V<sub>O</sub><sup>×</sup> (site 3 of 4) in CaZrNb<sub>2</sub>O<sub>8</sub> (C2, No. 5) (24 atoms per supercell) was studied in HSE06@PBE, where its calculated widest gap near the Fermi level equals 3.377 eV and its calculated gap between filled and empty levels equals 1.580 eV.

Within WC, Se<sub>Br</sub> in ordered Cs<sub>0.25</sub>K<sub>0.75</sub>Br (Im-3m, No. 229) (6.25% Se doping) is found to have a calculated widest gap near the Fermi level of 2.718 eV and a calculated gap between filled and empty levels of 0.216 eV.

Within DFT (LDA), cuprous oxide (Cu<sub>2</sub>O) (Pn-3m, No. 224) is found to have a calculated widest gap near the Fermi level of 0.460 eV and a calculated gap between filled and empty levels of 0.460 eV. As measured, it has a band gap of 2.17 eV (cubic, 298 K).

Within HSE03, Zn<sub>Te</sub><sup>×</sup> (site 5 of 6) in MgZn<sub>2</sub>Te<sub>3</sub> (P3m1, No. 156) (36 atoms per supercell) (remark: doubtful: the moment doesn't fit the electron count, so bands are partly filled on this k-mesh) is found to have a calculated widest gap near the Fermi level of 0.767 eV, a calculated gap between filled and empty levels of 0.000 eV, a net spin moment of the cell of 1 μB and a largest spin moment on one atom of 0.108 μB.

rhombohedral BiFeO3 (R3c) was studied in DFT-PBE, where its calculated widest gap near the Fermi level equals 1.163 eV and its calculated gap between filled and empty levels equals 1.163 eV.

Al<sub>Sn</sub> (next to 5 S and 1 Se) in ordered SnS<sub>1.5</sub>Se<sub>0.5</sub> (Imm2, No. 44) (12.5% Al doping) was studied in PBE0, where its calculated widest gap near the Fermi level equals 0.848 eV and its calculated gap between filled and empty levels equals 0.000 eV.

Pb<sub>In</sub> in a sheet of indium monoselenide (InSe) (1/18 substitution) was studied in DFT-PBE (remark: doubtful: the moment doesn't fit the electron count, so bands are partly filled on this k-mesh), where its calculated widest gap near the Fermi level equals 0.815 eV and its calculated gap between filled and empty levels equals 0.000 eV.

Si<sub>Ge</sub><sup>×</sup> (site 4 of 5) in ordered Si<sub>0.5</sub>Ge<sub>2.5</sub>N<sub>4</sub> (Pm, No. 6) (28 atoms per supercell) was studied in DFT-PBEsol, where its calculated widest gap near the Fermi level equals 2.569 eV and its calculated gap between filled and empty levels equals 2.569 eV.

Within PBE0@PBE, Zr<sub>3</sub>GeO<sub>8</sub> (I-42m, No. 121) is found to have a calculated widest gap near the Fermi level of 6.764 eV and a calculated gap between filled and empty levels of 6.764 eV.

CdAlInTe<sub>4</sub> (I-4, No. 82) was studied in HSE06@PBE, where its calculated widest gap near the Fermi level equals 2.036 eV and its calculated gap between filled and empty levels equals 2.036 eV.

Within DFT-r2SCAN, a sheet of WSeTe is found to have a calculated widest gap near the Fermi level of 1.425 eV and a calculated gap between filled and empty levels of 1.425 eV.

Cl<sub>O</sub> (site 2 of 3) in Ruddlesden–Popper Ba<sub>3</sub>Zr<sub>2</sub>O<sub>7</sub> (7.14% Cl doping) was studied in DFT-r2SCAN, where its calculated widest gap near the Fermi level equals 3.768 eV and its calculated gap between filled and empty levels equals 0.000 eV.

Within rev-vdW-DF2, InGaAl2Sb4 (Cm) is found to have a calculated widest gap near the Fermi level of 0.279 eV and a calculated gap between filled and empty levels of 0.279 eV.

O<sub>i</sub><sup>×</sup> in rocksalt magnesium selenide (32 atoms per supercell) was studied in DFT-HSE06, where its calculated widest gap near the Fermi level equals 2.721 eV and its calculated gap between filled and empty levels equals 2.721 eV. In experiments on undoped MgSe (zinc blende, F-43m), the band gap is 4.05 eV (300 K).

Within WC, ReO3-type tungsten trioxide is found to have a calculated widest gap near the Fermi level of 0.555 eV and a calculated gap between filled and empty levels of 0.555 eV. In experiments on WO3 (monoclinic, P21/c), the band gap is 2.8 eV.

Within HSEsol, Na<sub>i</sub><sup>×</sup> in NaBaBi (P31m, No. 157) (27 atoms per supercell) (remark: doubtful: the step to a band edge, which was taken from another method's bands, may not hold here) is found to have a calculated widest gap near the Fermi level of 0.510 eV and a calculated gap between filled and empty levels of 0.000 eV.